Calculated properties

Crystal	Space group	System	Functional	Remark	Result
wurtzite AlN co-doped with Ga (12.5% of cation sites) and Y (12.5% of cation sites)	-	stress-free, one quasi-random Al36Ga6Y6N48 cell, uniform polarization reversal through the layered hexagonal structure	r2SCAN+rVV10	-	Psp (half the switching charge along c) 125.0 μC cm⁻²; mean anion–cation relative displacement 1.182 Å; path-averaged effective charge of an anion -2.98 e
amorphous In-Zn oxide (In:Zn = 5:1)	-	In atom (neighbours O at 2.06, 2.13, 2.27 and 2.30 Å; H at 1.82 Å; nearest metal Zn at 3.29 Å; 1.82 Å from the defect) at an O vacancy holding one H (charge -1; as H on metal; the missing O was bonded to 4 In; nearest metals In at 2.0 Å, In at 2.2 Å, In at 2.3 Å, In at 2.4 Å and Zn at 3.3 Å)	HSE06 ΔSCF on r2SCAN geometries	not checked against measurements; a learned potential made the glass; it may ionize in a larger cell; metals trap two of the electrons, and in HSE06 such forms are almost never as stable as charge +1; without the cell's charged background, about 0.2 eV higher per unit of positive charge	In 3d BE shift vs. mean In BE of the defect-free film 0.19 eV
4H-silicon carbide	P63mc	vacancy–phosphorus defect pair (V_C–P_C), on the hexagonal site of C and the quasi-cubic site of C, net spin 1 μB at charge +2 and 0 μB at charge +1, in a metastable form at charge +2	HSE06 + one-dimensional multiphonon theory	from an extrapolated curve; other routes probably dominate; such values missed their lab check badly, and real capture can be far faster	σn (direct multiphonon, 300 K, q = +2) 1.9e-22 cm²; σn (direct multiphonon, 150 K, q = +2) 8.6e-23 cm²; σn (direct multiphonon, 450 K, q = +2) 7.2e-22 cm²; electron capture coefficient Cn at 300 K by direct multiphonon capture, initial charge state +2 3.8e-15 cm³/s; activation energy of the electron capture cross-section near 300 K, charge state +2 0.06 eV
hafnium oxide	Pca21	strontium incorporated on the hafnium sublattice (Sr_Hf), charge -1, spin 1/2, about C1 symmetry, nucleus: Sr with 8 O at 2.32 to 3.04 Å, part of the defect, 2.33 Å from the atom with the most spin	PBEsol on HSE06 geometries	this charge is never the stable one; the electron may be partly the host's own; the isotropic part lacks core polarization	a_iso(⁸⁷Sr) -13.8 MHz; b(⁸⁷Sr) (hyperfine convention A∥ = a + 2b) -7.10 MHz
thermal ALD of CuAl on Al/Cu-terminated η2-CuAl(001) (axes b < c < a) from [Cu(Me-amd)]2, then AlH(CH3)2	-	doses: 10 Pa for 2 s then 100 Pa for 10 s, with 5 s purges, Me-amd: N,N'-dimethylacetamidinate	a mean-field microkinetic model on optB88-vdW//rev-vdW-DF2 (worse than guessing on published processes)	this model missed its lab check; growth from the precursor alone may be false; the precursor already loosens a ligand as it lands; the model has no sink for the precursor's carbon, so any that stays limits growth; the cycles deposit an excess of the co-reactant's metal, off the film's composition, with solid AlN favoured; the co-reactant alone keeps depositing its own metal	net GPC (Al, 300 °C) 210000 atoms/nm²; net GPC (Cu, 300 °C) 4.1 atoms/nm²
Si(111) with one H bonded to every outermost Si atom	-	etch step (*Si)2SiBr2 + Br2(g) → (*Si)SiBr3 + *SiBr (Br2 breaking the Si-Si back bond; once the site has reacted with 1 HBr), 1.15 nm² cell	r2SCAN+rVV10	not checked against measurements	adsorption energy E_ads prior to reaction, with negative values for exothermic adsorption -0.41 eV
gaseous In(SiCl3)Cl2	-	name: dichloro(trichlorosilyl)indium	G0W0@ωB97X-D3(BJ)//ωB97X-D3(BJ)	-	binding energy of occupied level 1 counted down from the HOMO, degenerate levels counted once 10.6 eV
amorphous ternary oxide containing indium and zinc in a mole ratio of 1 to 3	-	O atom (bonded to 4 Zn; 3.55 Å from the defect) at an O vacancy (charge 0; the missing O was bonded to 4 Zn; nearest metals Zn at 1.6 Å, Zn at 1.8 Å, Zn at 1.9 Å, Zn at 2.1 Å and Zn at 3.5 Å)	DFT-r2SCAN	such values missed their lab check; a learned potential made the glass	¹⁷O quadrupolar coupling constant C_Q -2.83 MHz; η (EFG) 0.62
amorphous ternary oxide containing indium and zinc in a mole ratio of 1 to 1	-	Zn atom (bonded to 3 O and 1 H; to 4 O without the defect; 1.78 Å from the defect) at an O vacancy with one H 2.3 Å away (charge -1; as H on metal; the missing O was bonded to 1 In and 3 Zn; the metals nearest to the vacant site are In at 1.9 Å, Zn at 2.0 Å, Zn at 2.2 Å, Zn at 2.2 Å and In at 3.0 Å)	DFT-r2SCAN	such values missed their lab check; a learned potential made the glass; it may ionize in a larger cell; metals trap two of the electrons, and in HSE06 such forms are almost never as stable as charge +1	⁶⁷Zn C_Q 21.8 MHz; η (EFG) 0.81
clean (110) surface of InP	-	F atom (bonded to Mo; one of 6 alike) of intact adsorbed MoF6, coverage 0.68 per nm²	HSE06 ΔSCF on r2SCAN+rVV10 geometries	not checked against measurements; less sure, as electrons probably drifted into a level that the hole pulls down	F 1s XPS chemical shift referenced to the F atom bonded to Mo in the free MoF6 molecule -3.85 eV
Al(acac)(CH3)(a) → Al(CH3)(a) + acac(a) on molybdenum (111)	-	acac: acetylacetonate	harmonic transition-state theory on r2SCAN+rVV10//rev-vdW-DF2	the same calculation in rev-vdW-DF2 missed its lab check on barriers	log10 kf(200 °C) in s⁻¹ -5.1; log10 kf(300 °C) in s⁻¹ -1.7; log10 kf(400 °C) in s⁻¹ 0.8; log10 of the backward rate constant in site⁻¹ s⁻¹ at 300 °C and unit coverages -0.5
carbon	Fd-3m	cleavage along a (111) plane decorated with H interstitials, 36.48 H per nm² or 2 per primitive cell of the plane, neutral cell, cut between atomic planes 1.54 Å apart, with H on the relaxed surface after cleaving	DFT-r2SCAN	on a k-mesh that may miss the band edges	theoretical slab band gap including surface states 3.16 eV